Computed values

According to r2SCAN, NaNbN2 in R-3m (+3% biaxial strain in the (0001) plane, other dimensions held) has an energy relative to the unstrained cell of 31.57 meV/atom and a mean in-plane stress, positive in tension of 13.54 GPa.
According to PBE, hexagonal ZnS (zinc sulphide) in P63mc, #186 (+1.12% shear deformation between [1-100] and [0001]) has an energy relative to the unstrained cell of 0.226 meV/atom and a shear stress of 0.322 GPa.
At the CHGNet 0.3.0 (machine-learned potential) level, orthorhombic LaSb2 (lanthanum diantimonide) in Cmcm, #63 (+1% (001) biaxial strain) (remark: doubtful: it relaxed to a cell whose proportions differ from the given one's by over 8%) shows an energy relative to the unstrained cell of 1.121 meV/atom and a mean in-plane stress, positive in tension of 0.593 GPa.
At the PET-OMat-S (machine-learned potential) level, LiAg in P3m1 (+3% uniaxial strain along [11-20], other dimensions held) shows an energy relative to the unstrained cell of 2.668 meV/atom and a uniaxial stress, positive in tension of 1.573 GPa.
According to rigid-ion Morse (force field), wurtzite magnesia (+3% (11-20) biaxial strain) has an energy relative to the unstrained cell of 8.504 meV/atom and a mean in-plane stress, positive in tension of 4.082 GPa.
According to MACE-MPA-0 (machine-learned potential), orthorhombic InAl2P3 in Pmm2, #25 (-1.2% (010) biaxial strain) has an energy relative to the unstrained cell of 3.442 meV/atom and a mean in-plane stress, positive in tension of -2.042 GPa.
At the SevenNet-l3i5 (machine-learned potential) level, MgZn5O6 in Cm (+1.6% biaxial strain in the (001) plane, other dimensions held) shows an energy relative to the unstrained cell of 5.385 meV/atom and a mean in-plane stress, positive in tension of 4.224 GPa.
According to MACE-MPA-0 (machine-learned potential), orthorhombic Cs2MnSnTe4 in Fddd, #70 (+3.6% uniaxial strain parallel to [010]) has an energy relative to the unstrained cell of 1.512 meV/atom and a uniaxial stress, positive in tension of 0.324 GPa.
At the PBE level, monoclinic ordered Sn0.25Ge0.375Si0.375 in Cm, #8 (+1.6% uniaxial strain parallel to [001]) shows an energy relative to the unstrained cell of 1.790 meV/atom and a uniaxial stress, positive in tension of 1.479 GPa.
At the PBE+D3(BJ) level, hexagonal WS2 (tungsten disulphide) in P63/mmc, #194 (+1.6% (0001) biaxial strain) shows an energy relative to the unstrained cell of 8.003 meV/atom and a mean in-plane stress, positive in tension of 4.591 GPa.
At the PET-OMat-S (machine-learned potential) level, FeB-type titanium monosilicide in Pnma, #62 (+3.6% biaxial strain parallel to (001), zero out-of-plane strain) shows an energy relative to the unstrained cell of 38.29 meV/atom and a mean in-plane stress, positive in tension of 10.50 GPa.
At the MACE-MPA-0 (machine-learned potential) level, 27R-SiC in R3m (+1.5% uniaxial strain along [0001]) shows an energy relative to the unstrained cell of 3.825 meV/atom and a uniaxial stress, positive in tension of 7.638 GPa.
At the PBEsol level, defect chalcopyrite zinc indium selenide (-1% (001) biaxial strain) shows an energy relative to the unstrained cell of 0.894 meV/atom and a mean in-plane stress, positive in tension of -0.535 GPa.
At the EAM (force field) level, tetragonal FePtNi3 in I4mm, #107 (+1% (001) biaxial strain) shows an energy relative to the unstrained cell of 0.119 meV/atom and a mean in-plane stress, positive in tension of 0.131 GPa.
According to PBEsol, Ge2Sb2SeTe4 in Cm (-4.5% biaxial strain in the (010) plane) (remark: doubtful) has an energy relative to the unstrained cell of 39.87 meV/atom.
According to PBE, tetragonal SnCO4 in I-4, #82 (-1.2% (001) biaxial strain) has an energy relative to the unstrained cell of 0.584 meV/atom and a mean in-plane stress, positive in tension of -0.463 GPa.
At the PET-OMat-S (machine-learned potential) level, HfZrO4 in P21/m (+2.4% biaxial strain in the (010) plane) shows an energy relative to the unstrained cell of 9.503 meV/atom and a mean in-plane stress, positive in tension of 5.124 GPa.
According to PBE, monoclinic ordered Ge0.375Si0.625 in Pm, #6 (uniaxially strained by -2.4% along [100], zero transverse strain) has an energy relative to the unstrained cell of 6.381 meV/atom and a uniaxial stress, positive in tension of -3.972 GPa.
At the PBEsol level, ZnBi2SnO6 in R3 (+1.5% uniaxial strain along [11-20]) shows an energy relative to the unstrained cell of 0.683 meV/atom and a uniaxial stress, positive in tension of 1.233 GPa.
At the GFN1-xTB (tight binding) level, SiGe in P3m1 (-1.5% uniaxial strain along [1-100]) shows an energy relative to the unstrained cell of 1.765 meV/atom and a uniaxial stress, positive in tension of -1.625 GPa.
According to vdW-DF-cx, SrLaGaO4 in I4mm (-0.75% biaxial strain in the (110) plane) has an energy relative to the unstrained cell of 1.430 meV/atom and a mean in-plane stress, positive in tension of -2.277 GPa.
At the PBE level, monoclinic TiSi2O6 in C2, #5 (-0.5% (100) biaxial strain) shows an energy relative to the unstrained cell of 0.129 meV/atom and a mean in-plane stress, positive in tension of -0.304 GPa.
According to MACE-MPA-0 (machine-learned potential), monoclinic TaNO in C2/m, #12 (+0.8% uniaxial strain parallel to [001]) has an energy relative to the unstrained cell of 0.701 meV/atom and a uniaxial stress, positive in tension of 2.028 GPa.
According to PET-OMAD-S (machine-learned potential), Sc3RuIr2P3 in Amm2 (+2% biaxial strain in the (010) plane, other dimensions held) has an energy relative to the unstrained cell of 14.68 meV/atom and a mean in-plane stress, positive in tension of 7.619 GPa.